Calculated properties

compound; space group; system; functional; remark; result; lab value
SrTi₂HfO₆; R32; -; HSE06; -; largest on-site spin moment 0.632 μB; -
bismuth iron oxide; R3m; at a pressure of 2.5 GPa; PBE; doubtful; net magnetization 0.54 μ_B/atom; BiFeO3 (perovskite): saturation moment per atom = 0.01 μB (in a saturating field, 5 K, weak ferromagnetism of canted antiferromagnet, epitaxial film, SQUID magnetometry)
zirconium silicon telluride; P4/nmm; -3% strain along [110], no Poisson relaxation; PBE+D3(BJ); -; "average distance from each atom to its closest neighbor 2.712 Å; minimum distance from Si to its nearest neighbors 2.532 Å; longest center-to-vertex distance in the Si coordination polyhedron 2.777 Å"; -
NaO₄I; I4₁/a; +2.4% strain along [110], no Poisson relaxation; LDA; -; "average distance from each atom to its closest neighbor 1.891 Å; minimum distance from I to its nearest neighbors 1.782 Å; longest center-to-vertex distance in the I coordination polyhedron 1.785 Å"; -
Sn₂Pb₂SSe₃; Pm; at a pressure of 2 GPa; rev-vdW-DF2; -; atomic volume 26.1 Å^3/atom; -
Zr₃GeO₈; Amm2; -; HSE06; -; computed direct gap Eg,dir 4.117 eV; -
Ge2SbAuTe5; P3m1; -; rev-vdW-DF2; -; density of states N(E) averaged over approximately EF ± 0.2 eV 0.611 states/eV per atom; -
CuAu-ordered AlInAs₂; -; uniaxial strain ε = +1.6% along [110]; GLLB-SC; -; electron effective mass m* 0.08 m_e; -
TaCrMo₂N₄; P-6m2; -2.25% strain along [11-20], no Poisson relaxation; LDA; -; density of states N(E) averaged over approximately EF ± 0.2 eV 0.440 states/eV per atom; -
H₃OBr; -; 2D slab; HSE06; -; EA 1.96 eV; -
rutile (titanium(IV) oxide); -; under biaxial strain of +1.5% in the (001) plane; PBEsol; doubtful; electron effective mass m* 0.81 m_e; unstrained TiO2 (anatase, I41/amd): electron mass = 1 m_e (smallest effective mass, slightly oxygen-deficient)
lanthanum dititanate; Cmc2₁; under biaxial strain of +2% in the (001) plane; PBEsol; doubtful; hole eff. mass (directional harmonic avg.) 3.599 m_e; -
Cu₂Mn₂AsSb; P4mm; uniaxial strain ε = +2.4% along [001]; PBEsol; not the ground state; avg. transverse strain εT -1.257 %; -
TiNbCo₄; F-43m; -; TPSS; doubtful: it includes the strain energy of another functional's geometry; ΔEf -0.22 eV per atom; -
Ti₃PtSi₄; Pm; -; LAK; -; density of states N(E) averaged over approximately EF ± 0.2 eV 0.550 states/eV per atom; -
GeSc2Se2Te2; I-4m2; -; LDA; -; atomic volume 24.4 Å^3/atom; -